orthorhombic Mg<sub>4</sub>Sn<sub>3</sub> in #71, at 1 GPa
functional: HSE06
average DOS within approximately ±0.2 eV of the Fermi level: 0.315 states/eV per atom

tetragonal CsLi<sub>2</sub>I<sub>3</sub> in #115
functional: r2SCAN
theoretical smallest direct gap: 4.711 eV

Ni2CuSn in Fm-3m, -3% biaxial strain in the (111) plane
functional: r2SCAN
average DOS within approximately ±0.2 eV of the Fermi level: 0.494 states/eV per atom
average electron speed at the Fermi level: 6.629 10⁵ m/s
ΔE vs. the undeformed cell: 24.75 meV per atom
⟨σ<sub>∥</sub>⟩ (tension positive): -10.40 GPa

hexagonal SrNiO3 in P63/mmc, -3% uniaxial strain along [1-100]
functional: r2SCAN+rVV10
theoretical E<sub>gap</sub>: 1.60 eV

cubic PbTe in #216, on the lattice of HgTe
functional: MACE-MPA-0 (machine-learned potential)
elastic constant C<sub>11</sub>: 57.81 GPa
elastic constant C<sub>12</sub>: 82.05 GPa
elastic constant C<sub>44</sub>: -31.41 GPa

monoclinic C<sub>2</sub>H<sub>4</sub>O<sub>2</sub>SSe in #7, -3% uniaxial strain along [010], other dimensions held
functional: r2SCAN+D3(BJ)
remark: doubtful
hole effective mass m<sub>h</sub>* harmonically averaged over directions: 1.514 m_e

trigonal InSnCrCl<sub>6</sub> in #143, +1.5% shear strain between [1-100] and [11-20]
functional: rVV10
remark: doubtful
electron effective mass: 1.71 m_e

Au3Pd7 in C2/m
functional: mBEEF
average DOS within approximately ±0.2 eV of the Fermi level: 1.173 states/eV per atom

CrFe5In2 in I4/mmm
functional: PET-OMat-S (machine-learned potential)
bulk modulus: 98 GPa

trigonal Ta<sub>3</sub>Mn<sub>8</sub>Cd in #156
functional: PBEsol
average DOS within approximately ±0.4 eV of the Fermi level: 1.184 states/eV per atom
spin polarization near the Fermi level: 1.92 %
maximum atom-resolved spin moment: 0.692 μB

cubic ZrRuOsAl in #216
functional: MACE-MPA-0 (machine-learned potential)
formation energy from the elements: -0.55 eV per atom

trigonal Hg<sub>2</sub>ZnSb<sub>2</sub> in #156, -0.5% biaxial strain in the (0001) plane
functional: HSE06
theoretical E<sub>gap</sub>: 0.00 eV

tetragonal Ru<sub>3</sub>Co<sub>3</sub>Ni in #107
functional: MACE-MPA-0 (machine-learned potential)
cell volume per atom: 12.3 Å^3/atom

Ta2Si in I4/mcm, +1.6% uniaxial strain along [100]
functional: r2SCAN
average DOS within approximately ±0.2 eV of the Fermi level: 0.497 states/eV per atom
ΔE vs. the undeformed cell: 3.149 meV per atom
axial stress under uniaxial loading (tensile positive): 3.998 GPa

orthorhombic Ga<sub>3</sub>AlN<sub>3</sub>P in #44, Cm order with 42% unlike pairs
functional: AM05
remark: doubtful: it includes the strain energy of another functional's geometry
total energy with respect to the R3m-ordered phase: 21.54 meV per atom

hexagonal La<sub>2</sub>O<sub>3</sub> in #164, +3.6% shear strain between [0001] and [1-100]
functional: TASK
remark: doubtful
electron effective mass: 1.53 m_e